Computed values

With r²SCAN, we obtain for the (010) facet of ZnCd₅O₆ (space group C2/m) (4.9 Å film) (remark: doubtful) an electron work function of 4.6 eV.

Calculations on a (100) slab of Zr₂Ge (about 8 Å thick, with Sn for the outermost Ge) with HSE06 yield an electron work function of 3.9 eV.

With AM05, we obtain for the (110) surface of VCrFe2 (space group F-43m) (6.0 Å film) (remark: doubtful) an electron work function of 4.6 eV.

Calculations on the (100) surface of TaSn2 (space group Fddd) (4.2 Å film) with HSE06 yield an electron work function of 4.1 eV.

Calculations on a (101̄0) slab of Zr₈Sc (about 7 Å thick ({11-20} on the underlying hexagonal axes)) with WC yield an electron work function of 4.2 eV.

Calculations on the (100) facet of D022 Ni₃W (8.9 Å film) with r²SCAN yield an electron work function of 5.0 eV.

With r²SCAN, we obtain for the (101̄0) facet of InPt₂Gd (space group P6₃/mmc) (7.9 Å film) an electron work function of 3.8 eV.

With GGA-PBEsol, we obtain for the (100) facet of Ag₅Pd (space group Cmmm) (8.1 Å film) an electron work function of 4.6 eV.

Calculations on the (101) facet of GaIn₄Sc₅ (space group P4/mmm) (9.4 Å film) with MS1 yield an electron work function of 3.5 eV.

Calculations on a (001) slab of NiCoFe (about 11 Å thick (on the ordered crystal's own axes)) with HSE06 yield an electron work function of 3.9 eV.

With HSE06, we obtain for the (100) facet of Zr₃MgN₄ (space group I4/mmm) (11.3 Å film) an electron work function of 2.0 eV.

With GGA-PBEsol, we obtain for the (112̄0) facet of MoNbTi₂C₄ (space group R3̄m) (4.6 Å film) an electron work function of 4.1 eV.

Calculations on the (110) facet of GaCoRuTa (space group F4̄3m) (6.4 Å film) with HSE06 (remark: doubtful) yield an electron work function of 4.5 eV.

With BLYP, we obtain for the (110) facet of ZnRh (space group Pm3̄m) (10.5 Å film) an electron work function of 4.3 eV.

With r²SCAN, we obtain for the (001) facet of GaCuMg₄ (space group C2/c) (7.2 Å film) an electron work function of 3.7 eV.

Calculations on the (101̄1) facet of Pd₂Cr₂C (space group R3̄m) (4.8 Å film) with r²SCAN (remark: doubtful) yield an electron work function of 4.4 eV.

Calculations on a (110) slab of GaMg₄Ba₅ (about 9 Å thick ({110} on the underlying cubic axes)) with r²SCAN yield an electron work function of 2.5 eV.

Calculations on Au(Pt) in a sheet of PdPtTe₃S (1 in 4) with HSE06 (remark: doubtful) yield an electron work function of 4.4 eV.

With GGA-PBEsol, we obtain for the (010) facet of CuPdLa₂ (space group Amm2) (7.9 Å film) an electron work function of 3.0 eV.

With v2-sregTM, we obtain for the (110) facet of AlRh₂Mo (space group P4/mmm) (6.0 Å film) an electron work function of 4.7 eV.

With GGA-PBEsol, we obtain for the (100) facet of NiRhLaP₂ (space group P4/nmm) (12.2 Å film) an electron work function of 3.9 eV.

Calculations on the (110) surface of Ba2CaFeO6 (space group Fm-3m) (11.5 Å film) with BEEF-vdW yield an electron work function of 5.2 eV.

With TM, we obtain for the (112̄0) facet of IrB₃ (space group P6₃/mmc) (4.4 Å film) an electron work function of 5.2 eV.

With WC, we obtain for the (100) facet of Sn₇Au₂Ni₄ (space group C2/m) (13.2 Å film) an electron work function of 4.4 eV.